| Compound | Symmetry | Case | Theory | Result |
|---|---|---|---|---|
| orthorhombic ScBa₂TaO₆ | Amm2, #38 | on the lattice of ScPb2TaO6 | DFT (PBE) | direction-averaged hole mass mh (harmonic mean) 1.701 m_e |
| PbBr₂ | - | 2D form | DFT (PBE) | mean nearest-neighbour (NN) spacing 3.078 Å; thickness between the outermost atoms 3.334 Å; lattice constant a 4.482 Å; avg. NN distance at the Br site (3 neighbors) 3.078 Å |